Within PBE+D3(BJ), W4S5Te3 (space group Pm) is found to have a hole effective mass (harmonic mean over directions) of 0.756 m_e.
In4Cu3Ni5 (space group P3m1) (-1% uniaxial strain along [0001]) was studied in DFT (PBEsol), where its average volume per atom equals 14 Å³ per atom.